DFT results

| Formula | Space group | Theory | Remark | Result | measured |
|---|---|---|---|---|---|
| Pt$_8$Ni | I4/mmm | PBEsol | - | stiffness matrix element C13 240.1 GPa; stiffness matrix element C33 359.5 GPa; stiffness matrix element C44 102.4 GPa; maximum spin magnetic moment on a single atom 0.811 μ_B; ν$_H$ 0.365; longitudinal sound speed in the polycrystalline material 4.368 km/s | - |
| Ir$_2$CuAl | P4/mmm | PBEsol | - | stiffness matrix element C13 211.1 GPa; stiffness matrix element C33 356.6 GPa; stiffness matrix element C44 157.5 GPa; ν$_H$ 0.317; longitudinal sound speed in the polycrystalline material 5.151 km/s; polycrystalline shear wave velocity 2.666 km/s | - |
| Fe$_2$PtAgNi$_4$ | P4/mmm | LDA | - | stiffness matrix element C13 193.5 GPa; stiffness matrix element C33 307.8 GPa; stiffness matrix element C44 135.7 GPa; maximum spin magnetic moment on a single atom 2.876 μ_B; magnetocrystalline anisotropy energy (MAE, easy axis positive) -0.061 meV atom⁻¹; K$_{MCA}$ (> 0 for an easy axis) -0.833 MJ/m³ | - |
| PbSi$_4$O$_9$ | P$\bar{6}$c2 | r2SCAN | - | stiffness matrix element C13 103.9 GPa; stiffness matrix element C33 325.1 GPa; stiffness matrix element C44 41.04 GPa; ν$_H$ 0.319; longitudinal sound speed in the polycrystalline material 7.146 km/s; polycrystalline shear wave velocity 3.684 km/s | - |
| VAu3 | P63/mmc | r2SCAN | not the ground state | stiffness matrix element C13 107.6 GPa; stiffness matrix element C33 214.3 GPa; stiffness matrix element C44 32.84 GPa; maximum spin magnetic moment on a single atom 2.688 μ_B; ν$_H$ 0.406; longitudinal sound speed in the polycrystalline material 3.369 km/s | - |
| Y$_2$InGaC$_2$O$_2$ | P3m1 | PBEsol | - | stiffness matrix element C13 91.38 GPa; stiffness matrix element C33 235.4 GPa; stiffness matrix element C44 65.48 GPa; ν$_H$ 0.269; longitudinal sound speed in the polycrystalline material 6.449 km/s; polycrystalline shear wave velocity 3.627 km/s | - |
| manganese metagermanate (MnGeO$_3$) | R32 | PBEsol | not the ground state | stiffness matrix element C13 119.7 GPa; stiffness matrix element C33 284.4 GPa; stiffness matrix element C44 63.97 GPa; maximum spin magnetic moment on a single atom 4.128 μ_B; ν$_H$ 0.347; longitudinal sound speed in the polycrystalline material 6.980 km/s | MnGeO3 (ilmenite structure, R-3): longitudinal speed of sound = 6.96 km/s (polycrystal); MnGeO3 (orthorhombic, Pbca): ordered moment = 4.37 μB (for Mn, 1.1 K, Mn I site) |
| CsMg$_4$SbBi$_2$ | P4/mmm | PBEsol | - | stiffness matrix element C13 11.32 GPa; stiffness matrix element C33 30.02 GPa; stiffness matrix element C44 11.72 GPa; ν$_H$ 0.228; longitudinal sound speed in the polycrystalline material 2.916 km/s; polycrystalline shear wave velocity 1.730 km/s | - |